First-principles data

crystal & system & functional & remark & Gibbs energy rise at 25 °C (between the two points that set ωB97M-V's barrier) [kJ/mol] \\
\hline
wet chemical oxidation of the Ge-Si bond in SiGe (cluster model Ge(SiH$_{3}$)(OH)$_{2}$-SiH$_{3}$) by HO$_{2}$⁻ in water & microsolvated by 4 additional H2O, c(etchant) = 1 mol/L, oxidation in multiple steps & B3LYP-D4/C-PCM & this method missed its lab check; ωB97M-V's barriers for Ge and SiGe are far above those from measured etch rates & 9.9 \\
aqueous Si-Cl scission on post-halogen-etch Si (Si(SiH$_{3}$)$_{3}$-Cl cluster) with F⁻ as the attacking species & plus 2 explicit H2O, etchant conc. 1 M, proceeding associatively & B3LYP-D4/C-PCM & this method missed its lab check; rough, as its top isn't a saddle & 32.8 \\
aqueous cleavage of the Si-N bond of Si(NH2)3-NHSiH3 (a cluster model of silicon nitride) by NH2OH (by its O) & plus 3 explicit H2O, etchant conc. 1 M, proceeding associatively & B3LYP-D4/C-PCM & this method missed its lab check; ωB97M-V's Si-N barriers are far below those from measured etch rates & 69.1 \\
the aqueous cleavage of the Ge-Te bond of GeH2(OH)-TeGeH3 (a cluster model of GeTe) by HCl & 3 further explicit waters, etchant at 1 mol/L, its parts already together, direct path with no adduct & B3LYP-D4/C-PCM & this method missed its lab check & 65.1 \\